DFT results

At the r2SCAN+rVV10 level, monoclinic (P21/c) Hf0.25Zr0.75O2 with Mg on 3.12% of the cation sites and compensating vacancies on 1.56% of the O sites (stress-free, one quasi-random Zr24Hf7MgO63 cell) shows an average QTAIM atomic charge of Mg of 1.77 e, an average QTAIM atomic charge of Zr of 2.68 e, an average QTAIM atomic charge of Hf of 2.72 e and an average QTAIM atomic charge of O of -1.35 e.